compound, space group, system, theory, remark, result
In2AlSb3, No. 44, -, DFT (PBEsol), doubtful: the gap is so narrow that the bands may be inverted, directionally averaged hole effective mass (harmonic mean) 0.044 m0
Cs6OSe2, No. 164, P = 1 GPa, DFT-LDA, -, directionally averaged hole effective mass (harmonic mean) 0.974 m0
GeBi2Te4, R-3m, -1% biaxial strain in the (10-10) plane, rVV10, -, directionally averaged hole effective mass (harmonic mean) 0.090 m0; ΔE vs. the undeformed cell 1.371 meV/atom; half-trace of the in-plane stress tensor (compression negative) -0.659 GPa
C2H6Cd, No. 14, -, MS1, doubtful, directionally averaged hole effective mass (harmonic mean) 1.712 m0